LaMo2Ga2C (P4/mmm), on the lattice of LaMo2Si2C | LDA (VWN) | density of electronic states g(E) within roughly 0.2 eV on either side of the Fermi level: 0.568 states/eV per atom
RuRhP (F-43m) | MS0 | density of electronic states g(E) within roughly 0.2 eV on either side of the Fermi level: 0.906 states/eV per atom | ⟨v_F⟩: 4.974 10⁵ m/s
NbPt (Pmma), +1.8% shear strain between [010] and [001] | rSCAN | density of electronic states g(E) within roughly 0.2 eV on either side of the Fermi level: 0.839 states/eV per atom | ⟨v_F⟩: 4.165 10⁵ m/s
Zn3PdAg (C2/c) | DFT (PBEsol) | density of electronic states g(E) within roughly 0.2 eV on either side of the Fermi level: 0.285 states/eV per atom
HfCo3Al2 (P4/mmm) | DFT (LDA) | density of electronic states g(E) within roughly 0.2 eV on either side of the Fermi level: 0.535 states/eV per atom
AuZn5 (P-62m), at 10 GPa | TM (remark: doubtful: the cell isn't fully relaxed) | density of electronic states g(E) within roughly 0.2 eV on either side of the Fermi level: 0.149 states/eV per atom
B2 RuSi, -3.6% uniaxial strain along [111] | DFT (LDA) | density of electronic states g(E) within roughly 0.2 eV on either side of the Fermi level: 0.096 states/eV per atom
Hf2CS (R-3m) | DFT (PBEsol) | density of electronic states g(E) within roughly 0.2 eV on either side of the Fermi level: 0.319 states/eV per atom | ⟨v_F⟩: 4.291 10⁵ m/s | modulus of rigidity (Hill average): 107.8 GPa | E_VRH: 269.0 GPa | Drude ħω_p (rms average over x, y and z): 3.712 eV | free-carrier plasma energy in the ab plane: 4.362 eV